Computed values

* Li4CuMnO4 (P2/m): r²SCAN+rVV10 density of states within about 0.2 eV of the Fermi level 0.271 states/eV per atom, spin polarisation near the Fermi level -100 %, largest spin moment on one atom 3.132 μB
* Pt₂Ni₃Cu₅ (C2/m), -3% uniaxial strain along [100]: DFT (PBE) (remark: doubtful) density of states within about 0.2 eV of the Fermi level 0.644 states/eV per atom
* CoNi₃GeSi₃ (Pm), at 1.5 GPa: DFT (PBEsol) lattice constant a 5.185 Å, lattice constant b 3.248 Å, lattice constant c 5.669 Å, density 6.817 g/cm³, mean distance to the nearest neighbour 2.268 Å, shortest distance from Ge to its first shell of neighbours 2.306 Å
* Cr₂VWMn₄ (R-3m), +1.5% biaxial strain in the (0001) plane: PET-OMAD-S (machine-learned potential) volume 11.7 Å³ per atom
* La₂BiAl₃O₉ (P-3m1): MACE-MPA-0 (machine-learned potential) volume 11.1 Å³ per atom
* GeBi₃SbS₇ (P3m1): DFT-LDA (remark: doubtful: the gap is so narrow that the bands may be inverted) mean electron mass 0.20 electron masses
* Ba3SrNb2O9 (P63/mmc), -1.5% biaxial strain in the (0001) plane: r2SCAN meta-GGA strain normal to the (0001) plane 1.337 %
* Be₃HgS₂Te₂ (R3m): DFT (PBE) mean electron mass 0.21 electron masses
* InCu₇O₄ (C2/m), +2.25% biaxial strain in the (001) plane: DFT (PBEsol) lowest optical phonon at the zone centre (negative if imaginary) 32.52 cm⁻¹
* PdPtNi₂ (P2/m): DFT (PBEsol) mean distance from the Pd site to its 12 nearest neighbours 2.629 Å
* fcc Sn: SevenNet-0 (machine-learned potential) elastic Debye temperature 83.18 K [expt.: Sn (β, white, I41/amd): Debye temperature = 196 K (0 K)]
* HfTiO₄ (Pnc2), -1.2% biaxial strain in the (001) plane: LAK (remark: doubtful) mean electron mass 2.07 electron masses
* Mn₂SSe (P-6m2): DFT (PBE) (remark: doubtful) density of states within about 0.2 eV of the Fermi level 0.165 states/eV per atom
* Be₅ZnO₆ (Cm): MACE-MPA-0 (machine-learned potential) shear modulus (Hill average) 96.88 GPa, Young's modulus (Hill average) 245.3 GPa
* Sc₅BN₆ (P3m1): DFT-LDA (remark: doubtful: it includes the strain energy of another functional's geometry) energy of formation -1.70 eV per atom
* HfTaWC (P-6m2): r2SCAN meta-GGA density 15.12 g/cm³, mean distance to the nearest neighbour 2.379 Å, lattice constant a 3.062 Å, lattice constant c 15.01 Å, mean distance from the Ta site to its 12 nearest neighbours 3.052 Å